First-principles data

Calculations on the rhombohedral CoPt2Al4 (0001) surface (R-3m, No. 166) (13.5 Å thick film) with r2SCAN meta-GGA yield a surface energy of 1.5 J m-2.